First-principles data

| compound | symmetry | system | theory | remark | result |
|---|---|---|---|---|---|
| Al3B2P4Sb | R3m | on the lattice of Al3B2As4Sb | r2SCAN | - | near-Fermi-level density of states (DOS, window half-width ≈ 0.2 eV) 0.101 states/eV per atom |
| MgGa2Ge | P4/mmm, tetragonal | - | WC | - | near-Fermi-level density of states (DOS, window half-width ≈ 0.2 eV) 0.418 states/eV per atom |
| BaZnGe | P63/mmc, hexagonal | - | r2SCAN | - | near-Fermi-level density of states (DOS, window half-width ≈ 0.2 eV) 0.199 states/eV per atom |
| ScNi4Sb | F-43m | - | LDA | doubtful: the average over energy may be far from the value at the Fermi level itself, and can even change the other way | near-Fermi-level density of states (DOS, window half-width ≈ 0.2 eV) 1.000 states/eV per atom |
| CuTe | R3m, rhombohedral | - | r2SCAN | - | near-Fermi-level density of states (DOS, window half-width ≈ 0.2 eV) 0.650 states/eV per atom |
| V2AgGa | P4/mmm, tetragonal | - | r2SCAN | - | near-Fermi-level density of states (DOS, window half-width ≈ 0.2 eV) 0.864 states/eV per atom; average electron speed at the Fermi level 3.318 10⁵ m/s; intraband plasma frequency ωp (isotropic average) 4.754 eV; bare in-plane plasma frequency ωp,ab 5.181 eV; intraband plasma energy for polarisation parallel to the c axis 3.757 eV; ρ × λ (directional average) 8.791 10⁻¹⁶ Ω m² |
| TaNiCuZn | F-43m, cubic | - | HSE06 | - | near-Fermi-level density of states (DOS, window half-width ≈ 0.2 eV) 0.246 states/eV per atom; average electron speed at the Fermi level 5.075 10⁵ m/s |
| ordered CoNiGe0.5Si0.5 | P4mm, tetragonal | - | PBEsol+SOC | - | near-Fermi-level density of states (DOS, window half-width ≈ 0.2 eV) 1.160 states/eV per atom; maximum local spin moment 0.386 μ_B; highest atom-resolved orbital moment mL in absolute value 0.047 μ_B |
| CaAuZn2Si | I4mm, tetragonal | - | PBEsol | - | near-Fermi-level density of states (DOS, window half-width ≈ 0.2 eV) 0.314 states/eV per atom; VRH shear modulus G 36.54 GPa; Young's modulus (Voigt–Reuss–Hill average) 95.94 GPa; C11 140.6 GPa; C12 34.78 GPa; C13 69.16 GPa |
| VO | P4/nmm, tetragonal | under +2.25% shear between [100] and [001] | PBEsol | - | near-Fermi-level density of states (DOS, window half-width ≈ 0.2 eV) 0.713 states/eV per atom; average electron speed at the Fermi level 3.517 10⁵ m/s; strain energy per atom 0.267 meV/atom; shear stress σs 0.635 GPa |
| Nb3MoCo2 | Fmm2, orthorhombic | - | PBEsol | - | near-Fermi-level density of states (DOS, window half-width ≈ 0.2 eV) 0.944 states/eV per atom; VRH shear modulus G 81.26 GPa; Young's modulus (Voigt–Reuss–Hill average) 218.2 GPa; intraband plasma frequency ωp (isotropic average) 3.333 eV; ρ × λ (directional average) 13.11 10⁻¹⁶ Ω m²; polycrystalline Poisson's ratio ν (Hill average) 0.343 |
| Mg2Sc6C | Fm-3m, cubic | using the Mg2Sc6O cell parameters | PBEsol | - | near-Fermi-level density of states (DOS, window half-width ≈ 0.2 eV) 1.321 states/eV per atom |
| CuInSn | P21/m, monoclinic | - | HSEsol | - | near-Fermi-level density of states (DOS, window half-width ≈ 0.2 eV) 0.246 states/eV per atom |
| NbRu3RhAl3 | Amm2, orthorhombic | - | HSE06 | - | near-Fermi-level density of states (DOS, window half-width ≈ 0.2 eV) 0.266 states/eV per atom |
| La3In2Al | P-3m1, trigonal | - | r2SCAN+SOC | - | near-Fermi-level density of states (DOS, window half-width ≈ 0.2 eV) 0.399 states/eV per atom |
| GaGe2Bi | I-42d, tetragonal | - | r2SCAN+SOC | - | near-Fermi-level density of states (DOS, window half-width ≈ 0.2 eV) 0.071 states/eV per atom |
| Rh2Cu3Al3 | P-62m, hexagonal | - | HSE06 | - | near-Fermi-level density of states (DOS, window half-width ≈ 0.2 eV) 0.220 states/eV per atom |
| LaAu2B2C | I4/mmm, tetragonal | - | PBEsol | - | near-Fermi-level density of states (DOS, window half-width ≈ 0.2 eV) 0.288 states/eV per atom; VRH shear modulus G 65.50 GPa; Young's modulus (Voigt–Reuss–Hill average) 173.4 GPa; C11 229.0 GPa; C12 144.7 GPa; C13 111.0 GPa |
| BaTiAs2 | P63/mmc, hexagonal | - | MS2 | - | near-Fermi-level density of states (DOS, window half-width ≈ 0.2 eV) 0.243 states/eV per atom |
| HfAuCuZn | F-43m, cubic | - | WC | - | near-Fermi-level density of states (DOS, window half-width ≈ 0.2 eV) 0.348 states/eV per atom; average electron speed at the Fermi level 5.964 10⁵ m/s; C12 156.2 GPa |
| Cu2SiSe3 | Imm2 | - | r2SCAN | - | near-Fermi-level density of states (DOS, window half-width ≈ 0.2 eV) 0.074 states/eV per atom |
| TaWMoP3 | Cm, monoclinic | - | HSE06 | - | near-Fermi-level density of states (DOS, window half-width ≈ 0.2 eV) 0.417 states/eV per atom |
| MnSnAl | P42/mmc, tetragonal | - | WC | - | near-Fermi-level density of states (DOS, window half-width ≈ 0.2 eV) 0.672 states/eV per atom; spin polarization near the Fermi level 0.66 %; maximum local spin moment 1.602 μ_B |
| ScZrN | P-6m2, hexagonal | - | PBEsol | - | near-Fermi-level density of states (DOS, window half-width ≈ 0.2 eV) 0.364 states/eV per atom; VRH shear modulus G 68.48 GPa; Young's modulus (Voigt–Reuss–Hill average) 174.1 GPa; C11 293.1 GPa; C12 82.03 GPa; C13 44.85 GPa |
| Y2RuNiZn | Imm2, orthorhombic | +2% (001) biaxial strain | r2SCAN+rVV10 | - | near-Fermi-level density of states (DOS, window half-width ≈ 0.2 eV) 0.673 states/eV per atom; strain energy per atom 7.093 meV/atom; average in-plane stress (tensile positive) 2.817 GPa |
| Cr2Sn | I4/mmm, tetragonal | - | PBEsol | - | near-Fermi-level density of states (DOS, window half-width ≈ 0.2 eV) 0.838 states/eV per atom; average electron speed at the Fermi level 3.219 10⁵ m/s; VRH shear modulus G 89.12 GPa; Young's modulus (Voigt–Reuss–Hill average) 231.6 GPa; C11 317.7 GPa; C12 111.3 GPa |
| CoAl3 | P4/mmm, tetragonal | using the TiAl3 cell parameters | WC | - | near-Fermi-level density of states (DOS, window half-width ≈ 0.2 eV) 0.494 states/eV per atom; average electron speed at the Fermi level 5.828 10⁵ m/s |
| Ta3Al | Cmcm | - | OFR2 | - | near-Fermi-level density of states (DOS, window half-width ≈ 0.2 eV) 0.485 states/eV per atom |
| Nb2ZnC | P63/mmc | +1% biaxial strain in the (10-10) plane | WC | - | near-Fermi-level density of states (DOS, window half-width ≈ 0.2 eV) 0.383 states/eV per atom; strain energy per atom 2.760 meV/atom; average in-plane stress (tensile positive) 3.083 GPa |
| V3WSi2C2 | P3m1, trigonal | - | r2SCAN+SOC | - | near-Fermi-level density of states (DOS, window half-width ≈ 0.2 eV) 0.557 states/eV per atom |
| Ru2Ni3Ag | P4/mmm | - | LDA | - | near-Fermi-level density of states (DOS, window half-width ≈ 0.2 eV) 1.295 states/eV per atom |
| Ni4Zn3Al | I4/mmm | - | PBEsol | - | near-Fermi-level density of states (DOS, window half-width ≈ 0.2 eV) 0.357 states/eV per atom; VRH shear modulus G 75.73 GPa; Young's modulus (Voigt–Reuss–Hill average) 198.2 GPa; C11 256.6 GPa; C12 108.3 GPa; C13 154.1 GPa |